Computed values

* GaAl3P4 (Pmm2): DD-RSH-CAM calculated energy band gap 2.31 eV
* HfZrTa4Mo2C6 (Pm), (010)-plane biaxial strain: +1.5%: r2SCAN-L calculated energy band gap 0.00 eV
* Cs2HfF6 (Fm-3m): DFT-LDA calculated energy band gap 7.24 eV
* HfCr2AlC2 (P63/mmc): r2SCAN meta-GGA calculated energy band gap 0.00 eV
* Hf3Al5 (Pmmm): HSE06 hybrid DFT calculated energy band gap 0.00 eV
* SrCaCoMoO6 (P4_2/m): PBEsol+DMFT calculated energy band gap 1.41 eV
* MgHg3S4 (R3m), +2% uniaxial strain along [1-100]: HSE06 hybrid DFT calculated energy band gap 0.91 eV
* Cs4CdZnGe2 (C2/m), +3% biaxial (001) strain at constant perpendicular cell length: r2SCANh calculated energy band gap 1.00 eV
* LaOs2Ge2 (I4/mmm): HSE06 hybrid DFT calculated energy band gap 0.00 eV
* C3H6N2S (P21/c), at 2 GPa: r2SCAN+D3(BJ) calculated energy band gap 3.74 eV
* In2Ga3P5 (Imm2), (100)-plane biaxial strain: -0.8%: HSE06 hybrid DFT calculated energy band gap 2.04 eV; vs expt.: Ga0.6In0.4P (alloy, F-43m): optical gap = 1.85 eV (approximate, 3.5-4 nm film made by ion implantation on GaP(111), optical absorption)
* Ge2ZrF8 (C2/m): rSCAN calculated energy band gap 4.58 eV